Q: What does PBEsol ΔSCF on r²SCAN+rVV10 geometries give for a Si atom (in Cl3Si; bonded to 3 Cl, and to 2 O of the surface) of the adsorbed product of the step O-H* + SiCl4 → O-SiCl3* + HCl on (-111)-oriented monoclinic HfO2 after surface hydroxylation (2.3 × 10¹⁴ terminal and 2.3 × 10¹⁴ bridging OH groups/cm²) (adsorbed at an areal density of 0.76/nm²) (remark: not checked against measurements; the product may have lower forms)?
A: The shift in Si 2p3/2 core ionisation energy relative to silicon attached to 4 Cl in SiCl4 gas is -2.53 eV.

Task: estimate the DFT-PBEsol result for La/Ta co-substituted Pca2₁ Hf0.5Zr0.5O2 (La on 6.25% of cation sites, Ta on 6.25% of cation sites) ((001) film, 0% epitaxial strain, one Hf14Zr14La2Ta2O64 SQS supercell) (remark: not checked against measurements).
Answer: cell parameter a 5.263 Å, unit-cell parameter b 5.072 Å and unit-cell parameter c 5.092 Å

Q: What does DFT (LDA) give for monoclinic (P21/c) ZrO2 with Sc on 6.25% of the cation sites and compensating vacancies on 1.56% of the O sites (clamped to the polar phase's (001) plane at +2% biaxial strain, in its own lowest orientation, one quasi-random Zr30Sc2O63 cell) (remark: not checked against measurements)?
A: The direction-averaged clamped-strain static permittivity is 18.9, the strain-clamped static permittivity along the film normal, with both the long axis and the twofold axis in the plane of the film is 21.2, the tr(ε∞)/3 is 5.22, the lowest principal low-frequency permittivity at constant strain, electronic plus ionic is 16.3, the intermediate principal low-frequency dielectric constant at constant strain, ionic plus electronic is 19.3 and the largest principal static relative permittivity ε^S is 21.2.

Task: estimate the transition-state theory on rev-vdW-DF2//r²SCAN+rVV10 result for tetrakis(dimethylamido)hafnium adsorbed on a full inhibitor layer of aniline (bound by aniline + OH* → C6H6N* + H2O; 2.7 per nm²) on amorphous MoO3 with 4.1 OH per nm² (a model of molybdenum's native oxide) (1.46 nm² cell, gas at 10 Pa) (remark: not checked against measurements; one patch of a glass that a learned potential made; with estimated vibrations).
Answer: log10(θ) at adsorption-desorption equilibrium for the intact molecule, 250 °C, reactions ignored -3.1